First-principles data

InRu₅Hf₄ in P4/mmm, #123 by r2SCAN meta-GGA -> calculated E_g 0.00 eV
CoTiSi in P2₁/m, #11 by r2SCAN meta-GGA -> calculated E_g 0.00 eV